Calculated properties

low-density a-InGaZnO4 model with ρ = 5.24 g·cm⁻³, Zn atom (bonded to 4 O; 3.88 Å from the defect) at interstitial H (charge -1; as a hydroxyl; nearest metals Zn at 2.4 Å, In at 2.6 Å, In at 3.0 Å, Ga at 3.2 Å and Ga at 3.2 Å) by r2SCAN meta-GGA (remark: such values missed their lab check; a learned potential made the glass; metals trap two of the electrons, and in HSE06 such forms are almost never as stable as charge +1; includes a lasting rearrangement of the glass) => ⁶⁷Zn NQCC (C_Q) -10.8 MHz, asymmetry η_Q of the quadrupole coupling tensor 0.54